the Ti-Zn-In compound Ti$_3$Zn$_2$In (space group P4/mmm) was studied in DFT (r2SCAN), where its absorption of a small sphere in water (400 to 700 nm) equals 15 μm²/μm³ and its absorption of a small sphere in water (700 to 1350 nm) equals 5.1 μm²/μm³.

Within DFT (r2SCAN), lanthanum iridium germanide (La$_3$Ir$_7$Ge$_2$) (space group R-3m) is found to have a width of hyperbolic range of 0.00 eV and a mean interband ε2 from 800 to 2500 nm of 53.

potassium rhodium iridium oxide (K$_3$Rh$_2$IrO$_6$) (space group C2/m) was studied in DFT (r2SCAN), where its electron density of states mass equals 3.5 m_e, its effective density of conduction states at 300 K equals 1.6e+20 per cm³, its distance to the next conduction band equals 0.19 eV, its hole mass equals 6.3 m_e, its hole density of states mass equals 19 m_e and its effective density of valence states at 300 K equals 2e+21 per cm³.

Within r2SCAN+U, RaCo3V2O8(OH)2 (space group R-3m) is found to have a nearest neighbours (O–H) of 0.99 Å, a nearest neighbours (V–O) of 1.67 Å, a nearest neighbours (Co–O) of 1.98 Å and a nearest neighbours (Ra–O) of 2.89 Å.

Ag$_2$BeSiSe$_4$ (space group I-4) was studied in r2SCAN shifted to the HSE06 gap, where its refractive index at long wavelengths equals 2.57, its electronic permittivity equals 6.59, its refractive index at 589 nm equals 2.76, its birefringence at long wavelengths equals 0.075, its birefringence at 589 nm equals 0.071 and its onset of direct absorption at 1 per μm equals 2.65 eV.

lanthanum manganese rhodium oxide (La$_2$MnRhO$_6$) (space group C2/m) was studied in r2SCAN+U, where its electron density of states mass equals 3.3 m_e, its effective density of conduction states at 300 K equals 1.5e+20 per cm³, its distance to the next conduction band of its spin equals 1.12 eV, its hole mass equals 1.8 m_e, its hole density of states mass equals 2.6 m_e and its effective density of valence states at 300 K equals 1.1e+20 per cm³.

Sr$_3$O(CO$_4$) (space group I4/mcm) was studied in DFT (r2SCAN), where its mean Bader charge (Sr) equals 1.59 e, its mean Bader charge (C) equals 2.06 e and its mean Bader charge (O) equals -1.37 e.

Within DFT (r2SCAN), K2CaPu3O12 (space group C2/m) is found to have a hole mass (along b) of 31 m_e and a hole mass (at 12° from c) of 33 m_e.